First-principles data

Crystal  Case  Method  Remark  Minimum energy thermochemically required for the reaction at 0 K [eV]
gas-phase dissociative electron attachment e⁻ + GeMeBr3 → GeBr3 + CH3⁻  -  r2SCAN-D4//ωB97X-D3(BJ)  not checked against measurements  3.00
gas-phase dissociative electron attachment e⁻ + Ta(O)Me → TaMe⁻ + O  -  r2SCAN-D4//ωB97X-D3(BJ)  not checked against measurements  7.64
gas-phase dissociative ionization e⁻ + MoCl3(OMe) → MoCl2(OMe)⁺ + Cl + 2 e⁻  -  PBE0-D3(BJ)//ωB97X-D3(BJ)  not checked against measurements  11.37
gas-phase dissociative ionization e⁻ + Cu(acac)(CO) → Cu(CO)⁺ + acac + 2 e⁻  acac: acetylacetonato  PBE0-D3(BJ)//ωB97X-D3(BJ)  not checked against measurements  11.08